glassy Ti0.55Bi0.45O1.78
functional: r²SCAN+rVV10
remark: a learned potential made the glass; this method failed its lab check; its conductivities tend to be low
Allen–Feldman (AF) thermal conductivity at T = 300 K: 0.747 W/m-K
300 K thermal diffusivity: 0.320 mm²/s

glassy O-Y (40 at.% Y, balance O), C_i, averaged over sites
functional: r2SCAN
remark: the same calculation in HSE06 failed its lab check; a learned potential made the glass
(2+/-) defect level above the top of the valence band: 2.76 eV
(2+/2-) defect level above the top of the valence band: 2.79 eV

glassy aluminum silicon oxynitride (Al0.76Si0.24O0.679N0.627)
functional: r²SCAN+rVV10
remark: a learned potential made the glass; this method failed its lab check; its conductivities tend to be low
Allen-Feldman thermal conductivity at 600 K: 1.79 W/m-K

melt-quenched amorphous Ni0.67Ir0.22Ta0.11
functional: r2SCAN
remark: a learned potential made the glass; some cells are partly ordered
cv (harmonic, 100 K): 0.150 kJ/(kg K)
cv (harmonic, 150 K): 0.192 kJ/(kg K)
cv (harmonic, 200 K): 0.212 kJ/(kg K)
cv (harmonic, 250 K): 0.223 kJ/(kg K)
cv (harmonic, 300 K): 0.230 kJ/(kg K)
cv (harmonic, 400 K): 0.237 kJ/(kg K)

amorphous Si69Al20Zr11 oxynitride with 31% N
functional: r²SCAN+rVV10
remark: a learned potential made the glass; this method failed its lab check; its conductivities tend to be low
Allen–Feldman (AF) thermal conductivity at T = 300 K: 1.01 W/m-K
300 K thermal diffusivity: 0.496 mm²/s

glassy Mg0.29Zn0.29Ga0.23Hf0.19O1.3
functional: r²SCAN+rVV10
remark: a learned potential made the glass
minimum thermal conductivity κ_min at 300 K from the Cahill model: 1.0 W/m-K
high-temperature minimum thermal conductivity (Cahill model): 1.1 W/m-K
longitudinal elastic wave speed: 5.21 km s⁻¹
shear wave speed: 2.74 km s⁻¹

glassy InZnOx (In:Zn = 66:34)
functional: r²SCAN+rVV10
remark: a learned potential made the glass
cv (harmonic, 100 K): 0.184 kJ/(kg K)
cv (harmonic, 150 K): 0.262 kJ/(kg K)
cv (harmonic, 200 K): 0.320 kJ/(kg K)
cv (harmonic, 250 K): 0.362 kJ/(kg K)
cv (harmonic, 300 K): 0.391 kJ/(kg K)
cv (harmonic, 400 K): 0.427 kJ/(kg K)

glassy W0.55Mo0.4N0.05
functional: r2SCAN
remark: a learned potential made the glass; some cells are partly ordered
cv (harmonic, 500 K): 0.172 kJ/(kg K)
cv (harmonic, 600 K): 0.173 kJ/(kg K)